Formula & Symmetry & Case & Functional & Result \\
\hline
trigonal TaNbC & P3m1 & - & DFT (PBEsol) & density of electronic states g(E) within roughly 0.4 eV on either side of the Fermi level 0.385 states/eV per atom \\
orthorhombic Sr2BiTaO6 & Amm2 & -2% biaxial strain in the (010) plane & SevenNet-0 (machine-learned potential) & strain energy 3.444 meV atom⁻¹; average in-plane stress (tensile positive) -1.625 GPa \\